We ran G0W0@ωB97X-D3(BJ)//ωB97X-D3(BJ) on gaseous GaClBr (name: bromochlorogallium) (remark: not checked against measurements) and found that its binding energy of occupied level 13, counted from the highest, with levels of like energy grouped is 27.7 eV, its binding energy of occupied level 14, counted from the highest, with levels of like energy grouped is 27.8 eV and its binding energy of occupied level 15, counted from the highest, with levels of like energy grouped is 27.8 eV.
We ran G0W0@ωB97X-D3(BJ)//ωB97X-D3(BJ) on gaseous Ti(CH2SiMe3)Cl3 (name: trichloro(trimethylsilylmethyl)titanium) (remark: not checked against measurements) and found that its binding energy of occupied level 13, counted from the highest, with levels of like energy grouped is 14.9 eV, its binding energy of occupied level 14, counted from the highest, with levels of like energy grouped is 15.9 eV, its binding energy of occupied level 15, counted from the highest, with levels of like energy grouped is 21.9 eV, its binding energy of occupied level 16, counted from the highest, with levels of like energy grouped is 22.2 eV, its binding energy of occupied level 17, counted from the highest, with levels of like energy grouped is 23.3 eV and its binding energy of occupied level 18, counted from the highest, with levels of like energy grouped is 24.5 eV.
When gaseous SnCl2(OiPr) (name: dichloro(isopropoxo)tin) is calculated with G0W0@ωB97X-D3(BJ)//ωB97X-D3(BJ) (remark: not checked against measurements), the binding energy of occupied level 13, counted from the highest, with levels of like energy grouped is 13.6 eV, the binding energy of occupied level 14, counted from the highest, with levels of like energy grouped is 13.7 eV, the binding energy of occupied level 15, counted from the highest, with levels of like energy grouped is 14.2 eV, the binding energy of occupied level 16, counted from the highest, with levels of like energy grouped is 14.9 eV, the binding energy of occupied level 17, counted from the highest, with levels of like energy grouped is 15.1 eV and the binding energy of occupied level 18, counted from the highest, with levels of like energy grouped is 15.6 eV.
We ran G0W0@ωB97X-D3(BJ)//ωB97X-D3(BJ) on gaseous MoCl5(NH2) (name: amidopentachloromolybdenum) (remark: not checked against measurements) and found that its binding energy of occupied level 13, counted from the highest, with levels of like energy grouped is 18.4 eV, its binding energy of occupied level 14, counted from the highest, with levels of like energy grouped is 24.7 eV, its binding energy of occupied level 15, counted from the highest, with levels of like energy grouped is 25.4 eV and its binding energy of occupied level 16, counted from the highest, with levels of like energy grouped is 27.8 eV.
When gaseous Fe(CO)2(NO)2 (name: dicarbonyldinitrosyliron) is calculated with G0W0@ωB97X-D3(BJ)//ωB97X-D3(BJ) (remark: not checked against measurements; spin-contaminated), the binding energy of occupied level 13, counted from the highest, with levels of like energy grouped is 15.5 eV, the binding energy of occupied level 14, counted from the highest, with levels of like energy grouped is 16.0 eV, the binding energy of occupied level 15, counted from the highest, with levels of like energy grouped is 16.2 eV, the binding energy of occupied level 16, counted from the highest, with levels of like energy grouped is 16.5 eV, the binding energy of occupied level 17, counted from the highest, with levels of like energy grouped is 16.8 eV and the binding energy of occupied level 18, counted from the highest, with levels of like energy grouped is 17.1 eV.
We ran G0W0@ωB97X-D3(BJ)//ωB97X-D3(BJ) on gaseous Ru(PF3)2 (name: bis(trifluorophosphine)ruthenium) (remark: not checked against measurements; a ground state's spin is unsure) and found that its binding energy of occupied level 13, counted from the highest, with levels of like energy grouped is 19.0 eV, its binding energy of occupied level 14, counted from the highest, with levels of like energy grouped is 22.2 eV, its binding energy of occupied level 15, counted from the highest, with levels of like energy grouped is 37.8 eV and its binding energy of occupied level 16, counted from the highest, with levels of like energy grouped is 39.3 eV.
We ran G0W0@ωB97X-D3(BJ)//ωB97X-D3(BJ) on gaseous AlH(OSiMe3) (name: hydrido(trimethylsiloxo)aluminium) (remark: not checked against measurements) and found that its binding energy of occupied level 13, counted from the highest, with levels of like energy grouped is 22.9 eV and its binding energy of occupied level 14, counted from the highest, with levels of like energy grouped is 29.5 eV.
When gaseous Ge(OEt)4 (name: tetraethoxygermane) is calculated with G0W0@ωB97X-D3(BJ)//ωB97X-D3(BJ), the binding energy of occupied level 13, counted from the highest, with levels of like energy grouped is 15.6 eV, the binding energy of occupied level 14, counted from the highest, with levels of like energy grouped is 15.6 eV, the binding energy of occupied level 15, counted from the highest, with levels of like energy grouped is 16.3 eV, the binding energy of occupied level 16, counted from the highest, with levels of like energy grouped is 16.6 eV and the binding energy of occupied level 17, counted from the highest, with levels of like energy grouped is 17.8 eV.